## Zr6PtBi (space group Pm-3)
r2SCAN meta-GGA results
abs. cross section per particle volume (small sphere in water, 400–700 nm): 17 μm²/μm³
abs. cross section per particle volume (small sphere in water, 700–1350 nm): 2.8 μm²/μm³

## Bi4Ti (space group #72)
r²SCAN+rVV10 results
unscreened free-electron (Drude) plasma energy: 3.60 eV
minimum principal-axis bare plasma energy ħω_p,min: 3.15 eV
position of the lowest plasmon resonance: 15.77 eV
plasmonic FOM (−Re ε/Im ε) at 633 nm: 0.10
solar absorptance at zero transmittance: 37 %
visible light transmittance of a 10 nm film: 16 %

## Ta2MnSrN4 (space group #63)
r2SCAN meta-GGA results
dNN(Mn–N): 1.92 Å
dNN(Ta–N): 2.02 Å
dNN(Sr–N): 2.47 Å

## SnSbO4 (space group #109)
r2SCAN meta-GGA results
abs. cross section per particle volume (small sphere in water, 400–700 nm): 11 μm²/μm³
abs. cross section per particle volume (small sphere in water, 700–1350 nm): 20 μm²/μm³